Computed values

orthorhombic HfSi₈Ti₃W₃Zr (space group Pmm2, #25) / PET-MAD-S 1.6 (machine-learned potential) (remark: doubtful: it relaxed to a cell whose proportions differ from the given one's by over 8%) / highest Γ-point phonon frequency of the simulation cell 420.0 cm⁻¹
zinc-blende silver chloride / revPBE / highest Γ-point phonon frequency of the simulation cell 188.5 cm⁻¹
tetragonal O₆Sr₂TiZr (space group P4/mcc, #124) / MACE-MPA-0 (machine-learned potential) / highest Γ-point phonon frequency of the simulation cell 826.8 cm⁻¹
zinc-blende gallium antimonide (space group F4̄3m, #216) / DFT-LDA / highest Γ-point phonon frequency of the simulation cell 226.3 cm⁻¹
tungsten ditelluride (WTe₂), atomically thin sheet / Stillinger-Weber (force field) / highest Γ-point phonon frequency of the simulation cell 263.8 cm⁻¹
trigonal Hg₃SSe₃Te₂Zn₃ (space group P31m, #157) / DFT (PBE) / highest Γ-point phonon frequency of the simulation cell 261.8 cm⁻¹ / mixing energy relative to HgZnSSe and HgZnTeSe in the P3m1 structure 0.346 meV atom⁻¹
monoclinic AlGaIn₂N₄ (space group Pm, #6) / DFT (PBE) / highest Γ-point phonon frequency of the simulation cell 678.1 cm⁻¹ / mixing energy relative to InGaN₂ and InAlN₂ in the Pmn21 structure 1.585 meV atom⁻¹
monoclinic Al₂As₃Ga₂P (space group Pm, #6) / DFT (PBEsol) / highest Γ-point phonon frequency of the simulation cell 409.6 cm⁻¹ / mixing energy relative to GaAlAs₂ and GaAlP₂ in the Pmn21 structure 0.657 meV atom⁻¹
Mg2SiGeO6 (space group Cm) / rigid-ion Morse (force field) / highest Γ-point phonon frequency of the simulation cell 944.9 cm⁻¹ / mixing energy relative to MgGeO₃ and MgSiO₃ in the C2/m structure 17.21 meV atom⁻¹
Mo2WO9 (space group P-3m1) / DFT (PBEsol) / highest Γ-point phonon frequency of the simulation cell 1010 cm⁻¹
orthorhombic ordered Al₀.₅Ga₀.₅N (space group Pmn2₁, #31) / DFT (PBE) / highest Γ-point phonon frequency of the simulation cell 698.7 cm⁻¹
cubic Ca₃F₈Mg (space group Pm3̄m, #221) / DFT (PBE) / highest Γ-point phonon frequency of the simulation cell 410.0 cm⁻¹
tetragonal ordered KI₀.₅Cl₀.₅ (space group P4/mmm, #123) / DFT (PBEsol) / highest Γ-point phonon frequency of the simulation cell 149.1 cm⁻¹ / mixing energy relative to KI and KCl in the Fm3̄m structure 51.17 meV atom⁻¹
MgAgAs-type AuLuSn / PET-OMAD-S (machine-learned potential) / highest Γ-point phonon frequency of the simulation cell 154.4 cm⁻¹
cubic boron antimonide (BSb) (space group F4̄3m, #216) / PBE+D4 / highest Γ-point phonon frequency of the simulation cell 636.9 cm⁻¹
GeSnSi2O8 (space group P3) / MACE-MPA-0+D3(BJ) (machine-learned potential) / highest Γ-point phonon frequency of the simulation cell 1140 cm⁻¹